1. intermetallic Ni₂CuSn (P3m1): r2SCAN meta-GGA ΔHf -0.06 eV per atom